First-principles data

SOGGA predicts that an Al-for-Zn substitution (AlZn) in HfIr2Zn (Fm-3m) (1/8 substitution) (remark: doubtful) has an energy of substitution of -0.94 eV.
SevenNet-l3i5 (machine-learned potential) predicts that Pb substituting for Al in LiCd2AlSe4 (I-4) (1 in 5) has an energy of substitution of 1.87 eV.